| Crystal | Space group | Method | Mean atomic volume [Å3/atom] |
|---|---|---|---|
| LiPtH2 | P4/mmm | r2SCAN meta-GGA | 8.8 |